[r²SCAN+rVV10] clean GaN(10-10), surface N atom (bonded to 3 Ga, and to Ta of the adsorbate; 0.1 Å above the adsorbate-free surface's top heavy atom; one of 2 alike) beside intact adsorbed TaCl5, coverage 1.01 per nm² (remark: partly dissociated, with a bond stretched by over 18%): smallest bond length d(N–Ga) = 1.96 Å, longest N–Ga bond = 2.04 Å, N(surface)-Ta(adsorbate) bond distance = 2.05 Å